First-principles data

Calculations on a 2D sheet of WTiMoS$_6$ (-0.5% uniaxial strain in its plane, at right angles to a shortest lattice vector) with DFT-PBE yield a transverse strain in the plane of 0.116 %.